Compound, Symmetry, Case, Theory, Result
rhombohedral MgGa2S4, R-3m, (0001) face, r2SCAN+rVV10, ionization potential 5.8 eV
In2Si2O7, C2/m, -, DFT-r2SCAN, net magnetic moment 0.0 μB per atom